Task: estimate the r2SCAN+rVV10 result for a 6-atom Mn cluster on bare β-Si3N4(0001) (best structure from the search, no reaction with the substrate) (remark: this method missed its lab check; an atom lies within the surface; the program warned about an electronic state; the surface is metastable, as it has a lower form; the flat form isn't level).
Answer: reaction energy for cluster(N) → cluster(N−1) + isolated adatom, all adsorbed -1.63 eV